DFT results

When Al3BN4 [Pm, monoclinic] is calculated with HSE06 hybrid DFT, the calculated band gap is 5.66 eV.
We ran r2SCAN meta-GGA on ScMgGe [Pnma] and found that its energy of formation is -0.61 eV/atom.